First-principles data

baddeleyite-type HfO2, Re incorporated on the Hf sublattice (Re_Hf), total magnetic moment 1 μB for q = +2 and 2 μB for q = +1
functional: HSE
remark: the host also self-traps holes; such barriers missed their lab check, and real ones can be far lower
hole capture barrier from Marcus theory (initial charge state +1): 0.19 eV

c-Si, substitutional Sc impurity (Sc_Si), overall spin moment 0 μB when the defect charge is +1, 1 μB when it is 0, metastable arrangement when it is +1
functional: DD-r²SCAN
remark: one charge would lose its carrier to a band; the carrier changes its orbital on the way; from an extrapolated curve; such barriers missed their lab check, and real ones can be far lower
hole capture barrier from Marcus theory (initial charge state 0): 0.08 eV